DFT results

compound & space group & system & theory & remark & result \\
\hline
monoclinic calcium silver gallium telluride (CaAgGaTe$_3$) & Cm & - & PET-MAD-S 1.6 (machine-learned potential) & - & wavenumber of the lowest-lying optical phonon at the Brillouin zone centre (negative if imaginary) 29.29 cm⁻¹ \\
orthorhombic beryllium cadmium oxide (BeCdO$_2$) & Pmc2$_1$ & - & N12 & without LO-TO splitting & highest optical phonon frequency at Γ 826 cm⁻¹ \\
Cr2CP2 & C2/m & on the lattice of V2CP2 & PBEsol+DMFT & - & maximum dynamically screened moment of a d shell in the paramagnetic state 0.457 μB; largest instantaneous d-electron local moment 1.982 μB; quasi-particle mass in units of the bare band mass 1.406 \\
cubic Cu-Pb-Bi compound CuPbBi & F-43m & under 3 GPa pressure & r2SCAN & - & mean density of states in a window of roughly ±0.2 eV centred on E$_F$ 0.265 states/eV per atom; avg. Fermi velocity v$_F$ 5.573 10⁵ m/s \\